1. Ti3ScSi2 [Fmm2]: PET-OMat-S (machine-learned potential) B0 117 GPa
2. SnPtRhSc [I-4m2]: PET-OMAD-S (machine-learned potential) B0 159 GPa
3. Ag7Ni [Fm-3m]: DFT (r2SCAN) B0 114 GPa
4. TiZrC2 [P-3m1]: PET-OMat-S (machine-learned potential) B0 226 GPa
5. HfCu2MgSe4 [I-4]: PET-OMAD-S (machine-learned potential) B0 62 GPa
6. Co3MnLa2P4 [P-4m2]: DFT (r2SCAN) B0 143 GPa
7. SnNi5Mg [P4/mmm]: rVV10 B0 125 GPa
8. Heusler GaCo2Fe, at 6 GPa: SevenNet-0 (machine-learned potential) B0 191 GPa
9. CdLaPSe [R-3m]: DFT-PBEsol B0 26 GPa
10. V2Mn2Se3S3 [Pm]: MACE-MPA-0 (machine-learned potential) B0 42 GPa
11. PbInPd4Mn2 [R-3m]: DFT-PBEsol B0 140 GPa
12. Ag2FeCuP2O8 [P-4]: DFT (r2SCAN) B0 61 GPa